First-principles data

Rb2LiCrI6 in P-3m1, -1.5% biaxial strain in the (0001) plane by MS0 => maximum spin magnetic moment on a single atom 3.002 μ_B
cubic Cs2RbCoO6 in #225 by PBEsol => maximum spin magnetic moment on a single atom 1.590 μ_B
trigonal LaGdGeN2O2 in #156 by B3PW91 => maximum spin magnetic moment on a single atom 6.836 μ_B
La3TiAl2O9 in P-3m1, +3% biaxial strain in the (11-20) plane, other dimensions held by r2SCAN => maximum spin magnetic moment on a single atom 0.752 μ_B, elastic strain energy 16.44 meV per atom, average in-plane normal stress (+ tensile, − compressive) 11.03 GPa
monoclinic SnTa2TiO8 in #10, at 7.5 gigapascals by HSE06 => maximum spin magnetic moment on a single atom 0.887 μ_B
tetragonal Tl2MnSnTe4 in #121 by TPSSh => maximum spin magnetic moment on a single atom 4.411 μ_B
LiHfCoGe in F-43m, on the lattice of LiHfIrGe by TASK => maximum spin magnetic moment on a single atom 0.001 μ_B
tetragonal NdCuSn3 in #107 by PBEsol+SOC (remark: not the ground state) => maximum spin magnetic moment on a single atom 3.255 μ_B, maximum on-site orbital magnetic moment (absolute value) 2.995 μ_B